Computed values

Task: estimate the ωB97M-V with measured sublimation enthalpies result for the reaction Ni(CH2CHCH2)Cp(g) + 8 NH3(g) → Ni(s) + 8 HCN(g) + 13 H2(g) (remark: this method missed its lab check).
Answer: reaction enthalpy at 298 K 12.72 eV

Task: estimate the ωB97M(2) with measured sublimation enthalpies and rev-vdW-DF2's formation energy of the solid result for the reaction 1/2 [ScBr3]2(g) + 5/4 Si2H6(g) → ScSi(s) + 3/2 SiBr2(g) + 15/4 H2(g) (remark: the same calculation in ωB97M-V missed its lab check).
Answer: reaction enthalpy at 298 K 3.05 eV

Task: estimate the ωB97M(2) with measured sublimation enthalpies and rev-vdW-DF2's formation energy of the solid result for the reaction Cu(hfac)(cod)(g) + 1/2 [AlI3]2(g) + 10 H2(g) → CuAl(s) + cod(g) + CH3CCH(g) + C2H4(g) + 2 H2O(g) + 6 HF(g) + 3 HI(g) (cod: 1,5-cyclooctadiene, hfac: hexafluoroacetylacetonate) (remark: the same calculation in ωB97M-V missed its lab check).
Answer: reaction enthalpy at 298 K 0.63 eV

Q: What does ωB97M(2) with measured sublimation enthalpies give for the reaction Co(tmeda)Cl2(g) → Co(s) + CH3N(CH3)CHCHN(CH3)CH3(g) + Cl2(g) + H2(g) (tmeda: tetramethylethylenediamine) (remark: the same calculation in ωB97M-V missed its lab check)?
A: The reaction enthalpy at 298 K is 4.61 eV.

Task: estimate the ωB97M(2) with measured sublimation enthalpies and rev-vdW-DF2's formation energy of the solid result for the reaction TiCpCl3(g) + 7/4 Si2H6(g) → TiSi2(s) + CpH(g) + 3/2 SiCl2(g) + 19/4 H2(g) (remark: the same calculation in ωB97M-V missed its lab check).
Answer: reaction enthalpy at 298 K 2.03 eV

Task: estimate the CCSD(T) with measured sublimation enthalpies and rev-vdW-DF2's formation energy of the solid result for the reaction WCl₅(gas) + 9/4 Si₂H₆(gas) ⟶ WSi₂(solid) + 5/2 SiCl₂(gas) + 27/4 H₂(gas).
Answer: reaction enthalpy at 298 K -2.08 eV

Q: What does ωB97M-V with measured sublimation enthalpies give for the reaction WCl₅(g) + 5/2 HCOOH(g) → W(s) + 5/2 CO₂(g) + 5 HCl(g) (remark: this method missed its lab check)?
A: The reaction enthalpy at 298 K is -0.46 eV.

Q: What does CCSD(T) with measured sublimation enthalpies give for the reaction Mo((CH3)3CN)2Cl2(g) + 2 Al(CH3)3(g) → Mo(s) + 2 Al(CH3)2Cl(g) + 2 CH3C(CH2)CH3(g) + 1/2 HCN(g) + 3/4 H2(g) + 3/4 N2(g) + 3/2 CH4(g)?
A: The reaction enthalpy at 298 K is -1.09 eV.

Task: estimate the ωB97M-V with measured sublimation enthalpies and rev-vdW-DF2's formation energy of the solid result for the reaction Ti(CH3)2Cp2(g) + 1/2 Si2Cl6(g) + 11/2 H2(g) → TiSi(s) + 6 C2H4(g) + 3 HCl(g) (remark: this method missed its lab check).
Answer: reaction enthalpy at 298 K 2.81 eV

Task: estimate the ωB97M-V with measured sublimation enthalpies and rev-vdW-DF2's formation energy of the solid result for the reaction Co(CH2CHCH2)(CO)3(g) + 2 SiH2Cl2(g) → CoSi2(s) + 3/2 C2H2(g) + 3 CO(g) + H2(g) + 4 HCl(g) (remark: this method missed its lab check).
Answer: reaction enthalpy at 298 K 4.58 eV

Q: What does ωB97M-V with measured sublimation enthalpies give for the reaction Ir(CH2CHCH2)(CO)3(g) + 1/2 O3(g) → Ir(s) + CH2CCH2(g) + 3 CO(g) + 1/2 O2(g) + 1/2 H2O(g) (remark: this method missed its lab check)?
A: The reaction enthalpy at 298 K is 0.08 eV.

Task: estimate the ωB97M(2) with measured sublimation enthalpies result for the reaction Pt(acac)2(g) + 3/2 SiH4(g) → Pt(s) + 3/2 SiH3OC(CH3)(CHC(CH3)(O))(g) + 1/2 CH3C(CH2)OH(g) + 1/4 C2H4(g) + 1/2 HCHO(g) (acac: acetylacetonate) (remark: the same calculation in ωB97M-V missed its lab check).
Answer: reaction enthalpy at 298 K -1.25 eV

Q: What does ωB97M(2) with measured sublimation enthalpies and rev-vdW-DF2's formation energy of the solid give for the reaction 5 Ti(CH3)2Cp2(g) + 3/2 Si3H8(g) → Ti5Si3(s) + 10 CpH(g) + 5 C2H4(g) + 3 H2(g) + 3/2 SiH4(g) (remark: the same calculation in ωB97M-V missed its lab check)?
A: The reaction enthalpy at 298 K is 6.78 eV.

Q: What does ωB97M-V with measured sublimation enthalpies and rev-vdW-DF2's formation energy of the solid give for the reaction MoBr4(g) + 6 SiH2I2(g) → MoSi2(s) + SiBr4(g) + 3 SiI4(g) + 6 H2(g) (remark: this method missed its lab check)?
A: The reaction enthalpy at 298 K is -4.81 eV.

Task: estimate the ωB97M-V with measured sublimation enthalpies result for the ruthenium growth reaction RuO₄(gas) + 4/3 SiH₄(gas) → Ru(solid) + 4/3 SiO(gas) + 8/3 H₂O(gas) (remark: this method missed its lab check).
Answer: reaction enthalpy at 298 K -8.05 eV

Task: estimate the CCSD(T) with measured sublimation enthalpies and rev-vdW-DF2's formation energy of the solid result for the reaction 3 RhF6(g) + 17/2 SiH4(g) → Rh3Si4(s) + 9/2 SiF4(g) + 17 H2(g).
Answer: reaction enthalpy at 298 K -62.90 eV

Q: What does ωB97M-V with measured sublimation enthalpies give for the reaction Cu(hfac)2(g) + H2(g) → Cu(s) + 2 Hhfac(g) (Hhfac: hexafluoroacetylacetone (enol), hfac: hexafluoroacetylacetonate) (remark: this method missed its lab check)?
A: The reaction enthalpy at 298 K is -0.68 eV.

Task: estimate the CCSD(T) with measured sublimation enthalpies and rev-vdW-DF2's formation energy of the solid result for the reaction Al(CH3CH(CH2)CH3)3(g) + Ru(dmbd)(CO)3(g) → RuAl(s) + dmbd(g) + 3 CH3C(CH2)CH3(g) + 3 CO(g) + 3/2 H2(g) (dmbd: 2,3-dimethylbutadiene).
Answer: reaction enthalpy at 298 K 2.50 eV

Q: What does ωB97M-V with measured sublimation enthalpies and rev-vdW-DF2's formation energy of the solid give for the reaction NiCp(NO)(g) + 6/5 SiH3Cl(g) → NiSi(s) + 4/5 CpH(g) + 1/5 SiCl2(g) + CO(g) + 4/5 HCl(g) + NH3(g) (remark: this method missed its lab check)?
A: The reaction enthalpy at 298 K is -3.75 eV.

Task: estimate the CCSD(T) with measured sublimation enthalpies result for the reaction of one gaseous RhF₆ with one gaseous B₂H₆ to give solid rhodium plus 2 gaseous BF₃ and 3 gaseous H₂.
Answer: reaction enthalpy at 298 K -17.49 eV

Task: estimate the ωB97M-V with measured sublimation enthalpies and rev-vdW-DF2's formation energy of the solid result for the reaction Ni(CH2CHCH2)Cp(g) + 7/2 AlH3(N(CH3)3)(g) → NiAl3(s) + 1/2 AlCp(g) + 1/2 CpH(g) + 7/2 N(CH3)3(g) + C2H4(g) + 7/2 H2(g) + CH4(g) (remark: this method missed its lab check).
Answer: reaction enthalpy at 298 K -2.79 eV

Q: What does ωB97M(2) with measured sublimation enthalpies and rev-vdW-DF2's formation energy of the solid give for the reaction 2 Ni(PF3)4(g) + 3 Al(CH3)3(g) → Ni2Al3(s) + 8 PF3(g) + 9/2 C2H6(g) (remark: the same calculation in ωB97M-V missed its lab check)?
A: The reaction enthalpy at 298 K is 2.28 eV.